DFT results

Q: What does r2SCAN+rVV10 give for (benzene)(1,3-cyclohexadiene)ruthenium adsorbed on a full inhibitor layer of bis(dimethylamino)dimethylsilane (bound by SiMe2(NMe2)2 + H* → SiC4H12N* + C2H7N; 0.7 per nm²) on methylated a-SiO2 slab modeling SiOCH, bearing 2.8 Si-CH3 groups and 1.4 OH groups per nm² (1.45 nm² cell) (remark: one patch of a glass that a learned potential made; the slab may have a lower form)?
A: The minimum interatomic distance between H of the adsorbed molecule and Si of the substrate surface is 2.93 Å, the vertical position of the precursor's Ru atom relative to the topmost non-hydrogen atom of the unperturbed layer, positive above is 0.1 Å and the net QTAIM (Bader) charge of the adsorbed species is 0.01 e.